Computed values

clean (0001) surface of ruthenium, surface Ru atom (bonded to 9 Ru, and to O of the adsorbate; level with the adsorbate-free surface's top heavy atom; one of 2 alike) beside intact adsorbed CF3COOH, adsorbed at a surface density of 0.99 × 10¹⁴ per cm² by r2SCAN+rVV10 → shortest Ru-Ru bond distance 2.58 Å, longest Ru-Ru bond distance 2.75 Å, bond length between surface Ru and adsorbate O 2.20 Å